DFT results

[DFT (r2SCAN)] rhombohedral Ca3Pt2 (R-3, no. 148), (11-20) face: γ_surf = 0.79 J m⁻²
[DFT (r2SCAN)] monoclinic NiTeO4 (P2_1/c, no. 14), (10-1) face: γ_surf = 1.13 J m⁻²